With PBEsol, we obtain for ordered Sr0.5Ca0.5TiO3 in I-42m (at a pressure of 4 GPa) a ΔV/V_0 of -2.076 %.
With r²SCAN, we obtain for Zn3InAlO6 in R3m (+2% strain applied along the [0001] axis) an atomic volume of 11.5 A^3/atom.
With PBE, we obtain for HfCrN2 in P4/mmm an E_f of -1.09 eV per atom.
Calculations on BaTiNi2Sb2 in R3m (-2% uniaxial strain along [0001]) with PBE yield an average DOS within approximately ±0.2 eV of the Fermi level of 0.357 states/eV per atom.
Calculations on AlB3N4 in R3m with PBE+D3 yield a CBM effective mass of 0.46 m_e.
With PBEsol, we obtain for WRu in P4/mmm a minimum optical phonon frequency ω_min at the Γ point (imaginary modes negative) of 146.8 cm-1.
Calculations on V6AlSb in Pm-3 ((111) biaxial strain, ε = -1.5%) with PBE yield an atomic volume of 14.4 A^3/atom.
Calculations on LaHg2 in P6/mmm (-2% biaxial strain in the (0001) plane) with r²SCAN yield a strain along the (0001) plane normal of 3.177 %.